Calculated properties

When polar Pca2₁ ZrO2 with cation-site fractions of 6.25% Al and 3.12% W (stress-free, one Zr29Al2WO64 SQS, most favourable unconstrained ferroelectric reversal path identified in a cell of 32 f.u.) is calculated with r2SCAN+rVV10 (remark: not checked against measurements), the activation barrier for ferroelectric switching is 8.8 meV per formula unit.

We ran DFT-PBEsol on polar orthorhombic (Pca21) HfO2 with Sc on 12.5% of the cation sites and compensating vacancies on 3.12% of the O sites ((111) film at 0% biaxial strain, one quasi-random Hf28Sc4O62 cell, uniform polarization reversal with the polar and spacer layers swapping roles) (remark: not checked against measurements) and found that its activation barrier for ferroelectric switching is 60.0 meV per formula unit, its E_reversed − E_initial (dopants fixed in place) is 28.7 meV per formula unit and its ½ΔP on switching, c-axis component is 45.3 μC/cm².